{"compound": "LiMn4O8", "space_group": "P212121", "method": "r2SCAN+U", "modulus of rigidity (G) [GPa]": 67, "tensile modulus [GPa]": 170}